Computed values

When CB electrons in α-NaAsF$_6$ is calculated with r2SCAN + SOC, the Seebeck coefficient α for a doping density of 1e+18/cm³ at 600 K is -578 uV/K, the Seebeck coefficient α for a doping density of 1e+19/cm³ at 600 K is -381 uV/K, the Seebeck coefficient α for a doping density of 1e+20/cm³ at 600 K is -193 uV/K and the Seebeck coefficient α for a doping density of 1e+21/cm³ at 600 K is -59 uV/K.
We ran HSE06 + SOC on CB electrons in SrTe$_2$F$_{10}$ [C2/c] and found that its Seebeck coefficient α for a doping density of 1e+18/cm³ at 600 K is -667 uV/K, its Seebeck coefficient α for a doping density of 1e+19/cm³ at 600 K is -469 uV/K, its Seebeck coefficient α for a doping density of 1e+20/cm³ at 600 K is -273 uV/K and its Seebeck coefficient α for a doping density of 1e+21/cm³ at 600 K is -90 uV/K.
When p-type transport in cubic SrF$_2$ is calculated with HSE06 + SOC, the Seebeck coefficient α for a doping density of 1e+18/cm³ at 600 K is 937 uV/K, the Seebeck coefficient α for a doping density of 1e+19/cm³ at 600 K is 739 uV/K, the Seebeck coefficient α for a doping density of 1e+20/cm³ at 600 K is 540 uV/K and the Seebeck coefficient α for a doping density of 1e+21/cm³ at 600 K is 343 uV/K.
When p-type transport in PbSr$_2$O$_4$ [Pbam] is calculated with r2SCAN + SOC, the Seebeck coefficient α for a doping density of 1e+18/cm³ at 600 K is 796 uV/K, the Seebeck coefficient α for a doping density of 1e+19/cm³ at 600 K is 598 uV/K, the Seebeck coefficient α for a doping density of 1e+20/cm³ at 600 K is 400 uV/K and the Seebeck coefficient α for a doping density of 1e+21/cm³ at 600 K is 212 uV/K.
We ran r2SCAN + SOC on CB electrons in AlZnIrTi [F-43m] (remark: The undoped crystal's own electrons and holes change the coefficient by 10 μV/K or more up to 10¹⁹ per cm³ at 600 K and up to 10²⁰ at 900 K, and the second set's often at heavier doping and lower temperature too. Those values, of which some even have their sign reversed, hang on the gap, and on giving electrons and holes the same relaxation time. HSE06 gives these bands a gap of 0.71 eV) and found that its Seebeck coefficient α for a doping density of 1e+18/cm³ at 600 K is 66 uV/K, its Seebeck coefficient α for a doping density of 1e+19/cm³ at 600 K is -182 uV/K, its Seebeck coefficient α for a doping density of 1e+20/cm³ at 600 K is -337 uV/K and its Seebeck coefficient α for a doping density of 1e+21/cm³ at 600 K is -166 uV/K.
We ran HSE06 + SOC on CB electrons in SnZnSbP [Cc] and found that its Seebeck coefficient α for a doping density of 1e+18/cm³ at 600 K is -474 uV/K, its Seebeck coefficient α for a doping density of 1e+19/cm³ at 600 K is -293 uV/K, its Seebeck coefficient α for a doping density of 1e+20/cm³ at 600 K is -165 uV/K and its Seebeck coefficient α for a doping density of 1e+21/cm³ at 600 K is -80 uV/K.
When p-type transport in TiAl$_2$CaO$_6$ [C2/c] is calculated with HSE06 + SOC (remark: The holes are so heavy that they may hop rather than move in bands, which the calculation assumes), the Seebeck coefficient α for a doping density of 1e+18/cm³ at 600 K is 810 uV/K, the Seebeck coefficient α for a doping density of 1e+19/cm³ at 600 K is 612 uV/K, the Seebeck coefficient α for a doping density of 1e+20/cm³ at 600 K is 413 uV/K and the Seebeck coefficient α for a doping density of 1e+21/cm³ at 600 K is 216 uV/K.
We ran r2SCAN + SOC on CB electrons in ZnHg$_2$O$_3$ [Cmc2$_1$] (remark: The undoped crystal's own electrons and holes change the coefficient by 10 μV/K or more up to 10¹⁹ per cm³ at 300 K, up to 10²⁰ at 600 K and up to 10²⁰ at 900 K, and the second set's often at heavier doping and lower temperature too. Those values hang on the gap, and on giving electrons and holes the same relaxation time. r2SCAN usually makes a gap too narrow. HSE06 gives these bands a gap of 0.08 eV) and found that its Seebeck coefficient α for a doping density of 1e+18/cm³ at 600 K is -62 uV/K, its Seebeck coefficient α for a doping density of 1e+19/cm³ at 600 K is -72 uV/K and its Seebeck coefficient α for a doping density of 1e+20/cm³ at 600 K is -107 uV/K.